Calculated properties

A hafnium-for-zirconium substitution in CrTi2ZrN4 (P4/mmm) (1-in-4 replacement) was studied in DFT-LDA, where its near-Fermi-level density of states (DOS, window half-width ≈ 0.4 eV) equals 0.459 states/eV per atom, its spin polarization P close to the Fermi level equals 6.72 %, its net spin magnetization integrated over the cell equals 9.107 μ_B and its largest atomic spin magnetic moment equals 2.240 μ_B. Y2LuSc3Pd6 (Immm) was studied in HSE06 hybrid DFT, where its near-Fermi-level density of states (DOS, window half-width ≈ 0.4 eV) equals 0.509 states/eV per atom and its enthalpy of mixing ΔH_mix from the Fm-3m end members YScPd2 and LuScPd2 equals 0.451 meV per atom.